DFT results

AlBN2 (space group Pmm2), 4 GPa | r2SCAN+D3(BJ) (remark: doubtful) | hole effective mass mh* harmonically averaged over directions: 1.097 mₑ
AlZn (space group Fd-3m) | GGA-PBEsol (remark: doubtful) | density of states within about 0.2 eV of the Fermi energy: 0.351 states/eV per atom